rutile TiO2 with 2 Mg_Ti and 2 V_O per 8-f.u. cell, energetically most favorable arrangement found, no external stress, P1 space group, axes of the rutile parent cell with a ≤ b, single-domain fixed-cell response at 0 K
functional: DFT-LDA
remark: the same calculation in r2SCAN+rVV10 missed its lab check; the rutile cell is probably only metastable; undoped rutile TiO2 comes out much too soft
permittivity between fields of ±1 MV/cm (along b): 27.2
polarization induced by 1 MV/cm (along b, in the stiffer sense): 2.28 μC/cm²
energy density stored at 1 MV/cm (along b, in the stiffer sense): 1.13 J/cm³
polarization induced by 1 MV/cm (along b, in the softer sense): 2.35 μC/cm²
energy density stored at 1 MV/cm (along b, in the softer sense): 1.18 J/cm³